DFT results

LDA on r²SCAN+rVV10 geometries gives the 180° domain wall on (010) in polar orthorhombic (Pca21) ZrO2 (with the tetragonal pattern kept and the polar layers in register) (remark: not checked against measurements; may be far too low, as this method favours a form midway through the step) an energy barrier for collective wall migration by one step (O remains in its cation tetrahedron) of 53.9 mJ/m².
LDA on r²SCAN+rVV10 geometries gives the 180° domain wall on (010) in polar orthorhombic (Pca21) HfO2 (with the tetragonal pattern kept and the polar layers in register, at -3% biaxial strain across the polar axis) (remark: not checked against measurements; may be far too low, as this method favours a form midway through the step) an energy barrier for collective wall migration by one step (O remains in its cation tetrahedron) of 1.7 mJ/m².
LDA on r²SCAN+rVV10 geometries gives the 180° domain wall on (100) in polar orthorhombic (Pca21) Hf0.5Zr0.5O2 (with the tetragonal pattern kept and the polar layers shifted by half a cell, cations ordered in planes that alternate along c, at -1% biaxial strain across the polar axis) (remark: not checked against measurements) an energy barrier for collective wall migration by one step (O remains in its cation tetrahedron) of 2.8 mJ/m².